1. SiO2 layer on Si0.75Ge0.25(001) strained to match silicon in-plane, Si dangling bond (backed by two Si and one Ge, a centre of the Pb family) with B in place of the Si near the interface, 0.9 Å from interface 1 on the Si0.75Ge0.25 side: hybrid DFT (HSE06) (remark: one site in one model; this method missed its lab check) isotropic B-11 hyperfine coupling of the atom with the most spin (charge state -1) 64.9 MHz